Task: estimate the LDA result for the (11-20) K4ZnP2 surface [#166] (5.7 Å thick layer).
Answer: ionization energy 2.33 eV

Task: estimate the r²SCAN result for a nanosheet of WSSe [#164] (2 ML).
Answer: ionization energy 5.80 eV